DFT results

α-cristobalite SiO2(101) at a hydroxyl coverage of 4.9 nm⁻² (one OH per silanol Si), reaction O-H* + AlHMe2 → O-AlMe2* + H2 (first ligand exchange), 1.63 nm² surface cell by transition-state theory on RPBE//r²SCAN+rVV10 (remark: r2SCAN+rVV10 missed its lab check on barriers) => log10 of the pseudo-first-order rate constant (s⁻¹) for reaction of a free site with the gas at 1 Torr and 300 °C -0.2, log10 of the pseudo-first-order rate constant (s⁻¹) for reaction of a free site with the gas at 1 Torr and 400 °C -0.2, log_10 k(100 °C) for barrier crossing by the adsorbed reactant (k in s⁻¹) 6.0, log_10 k(200 °C) for barrier crossing by the adsorbed reactant (k in s⁻¹) 7.5, log_10 k(300 °C) for barrier crossing by the adsorbed reactant (k in s⁻¹) 8.4, log_10 k(400 °C) for barrier crossing by the adsorbed reactant (k in s⁻¹) 9.1
gaseous InMe(PH3)⁻, doublet, anion of: methyl(phosphine)indium by ωB97X-D3(BJ) (remark: more diffuse functions might bind the anion more) => net atomic charge of indium in the Hirshfeld scheme -0.53 e, Hirshfeld charge on the CH₃ ligand -0.43 e, net Hirshfeld charge of the phosphine fragment -0.04 e, Hirshfeld spin density on In 0.80, methyl Hirshfeld spin population 0.06, net spin on coordinated PH₃ by Hirshfeld partitioning 0.14
sinoite (Si2ON2), Li substituting for Si by DD-RSH-CAM (remark: a further charge may be stable) => most positive stable charge 3 e, lowest value of q among the stable charge states -3 e
C15 Al2Ca [Fd-3m], (110) top surface, current in that plane and perpendicular to [1-10], single crystal with fully diffuse surfaces by r²SCAN + a Boltzmann size-effect model (remark: not checked against measurements; its bulk resistivity comes from a calculation that missed its lab check) => thin-film resistivity at 295 K and 5 nm thickness 25.5 μΩ-cm, thin-film resistivity at 295 K and 10 nm thickness 17.5 μΩ-cm, thin-film resistivity at 295 K and 20 nm thickness 13.4 μΩ-cm
reaction MoCp2Cl2* + O* → Mo(cyclo[CCHCHCHCH])CpCl2* + OH* on Mo(110) by r²SCAN+rVV10//rev-vdW-DF2 (remark: the same calculation in rev-vdW-DF2 missed its lab check; the path may rise further; the barrier may be far too high, as the path may not begin at the reactant's lowest pose; only an estimate, as no saddle converged; further bonds break past the saddle) => E_act vs. separately adsorbed reactants 0.71 eV
Al7BN8 [Cm, No. 8], W substituting for Al, atomically ordered alloy, substitution at the 4b Wyckoff site, 4 neighbouring N atoms, average site–N distance 1.90 Å by r²SCAN with HSE06 band edges => most positive stable charge 3 e
β-Si3N4, Zr substituting for Si, charge 0, atom: Si with 4 N at 1.68 to 1.74 Å, 3.2 Å from the defect by r²SCAN ΔSCF (remark: such values missed their lab check; the frozen core may make Si's shifts 10 to 20% too large) => ΔEB(Si 2p) relative to the perfect crystal -0.24 eV, initial-state component of the silicon 2p XPS chemical shift, referenced to the defect-free host -0.22 eV, final-state contribution to the Si 2p core-level shift relative to the perfect crystal -0.02 eV
the gas-phase dissociative electron attachment e⁻ + CF3NF2 → CF3 + NF2⁻, parent molecule: pentafluoromethylamine by CCSD(T)//ωB97X-D3(BJ) (remark: not checked against measurements) => minimum energy thermochemically required for the reaction at 0 K 1.66 eV
diamond cubic Si [Fd-3m], interstitial N next to interstitial O, charge -1, Cs symmetry, local vibrational mode: the highest of 5, an asymmetric Si-O-Si stretch by HSE06 at r²SCAN's lattice => harmonic frequency calculated in the 64-atom host supercell with one k-point 1027 cm-1
the reaction N2H4* + Cl* → NH2NH* + HCl* on Hf/N-terminated HfN(100) by rev-vdW-DF2 (remark: this method missed its lab check; the program warned about an electronic state; freeing the products takes more than this barrier; probably too high; only an estimate, as no saddle converged; a reactant or product has no intact minimum) => E_act vs. separately adsorbed reactants 1.72 eV
Gd–Ce co-doped polar o-phase ZrO2 (Pca2_1) with Gd on 6.25% and Ce on 3.12% of cation sites, compensated by vacancies on 1.56% of O sites, stress-free cell, one SQS of composition Zr29Gd2CeO63, uniform +P to -P reversal, polar ↔ spacer layers by PBEsol (remark: the same calculation in r2SCAN+rVV10 missed its lab check; real films switch at far lower fields) => ideal coercive field from the steepest point of the switching energy profile, forward 6.7 MV/cm, Ec (intrinsic, max. path slope, backward) 4.0 MV/cm
Si DB (Si_3 back-bonded) near SiO2/Si0.75Ge0.25(001), with Si0.75Ge0.25 strained to Si, 0.8 Å into the Si0.75Ge0.25 from interface 2, total charge 0, reaction: Si-H + H′2 → Si-H′ + HH′ by RPBE (remark: one path at one site in one model; the same calculation in HSE06 missed its lab check) => forward activation energy 2.36 eV, reverse barrier 2.36 eV, ΔE_rxn 0.00 eV